At the DFT-PBEsol level, monoclinic AlBr2P2Sb (P2/m, monoclinic) (at 3 GPa) shows a density of states within about 0.2 eV of the Fermi energy of 0.230 states/eV per atom.
At the DFT-PBE level, orthorhombic HfSi4Ta (F222, orthorhombic) shows a volume of 15.4 Å³/atom.